DFT results

r2SCAN+rVV10 run on amorphous SiO2 with 4.1 OH per nm², reaction Mo(CO)6 → Mo(CO)5* + CO at a full inhibitor layer of trimethoxy(propyl)silane (bound by Si(nPr)(OMe)3 + H* → SiC5H13O2* + CH4O; 2.8 per nm²), less one molecule per cell,, 1.45 nm² cell (remark: one patch of a glass that a learned potential made; the slab has a lower form) finished: q_Bader of the reacting O atom at the transition state = -1.49 e, q_Bader of the reacting Mo atom at the transition state = 1.47 e, q_Bader of the reacting C atom at the transition state = 1.13 e